(-201) slab in vacuum with 6 cation layers cleaved from bulk θ-Al2O3 (space group C2/m), indexed using lattice parameters 11.8, 2.9 and 5.6 Å, 2×1 simulation cell, 4 H2O per 41 Å² added to each of the two surfaces by r²SCAN on r²SCAN+rVV10 geometries (remark: not checked against measurements) → total energy minus the energies of α-phase bulk (corundum, R-3c) and isolated H2O at 0 K -123.4 meV per cation, E(parent) − E(α, corundum, R-3c) 54.6 meV per cation